First-principles data

tetragonal CaLaYZn in I4/mmm / DFT-PBEsol / density: 4.589 g/cm³ / mean distance to the nearest neighbour: 3.226 Å / lattice constant a: 5.207 Å / lattice constant c: 17.79 Å / mean distance from the Y site to its 5 nearest neighbours: 3.097 Å